DFT results

## one Ir atom adsorbed on 2% biaxially tensile-strained free-standing pristine graphene, relaxed adsorption geometry
r²SCAN+rVV10 results
q_Bader(Ir): 0.12 e
Hirshfeld moment on Ir: 1.02 μB
total magnetisation: 1 μB
minimum Ir–C separation: 2.06 angstrom

## bare Ir(111) slab, surface Ir atom (bonded to 9 Ir, and to Mg of the adsorbate; level with the adsorbate-free surface's top heavy atom; one of 2 alike) beside intact adsorbed MgCp2, 0.98 nm⁻² coverage
r²SCAN on r²SCAN+rVV10 geometries results
remark: partly dissociated, with a bond stretched by over 18%
Bader charge on Ir in the ground state: -0.36 e
final-state Bader charge of Ir, including the core-hole charge: -0.48 e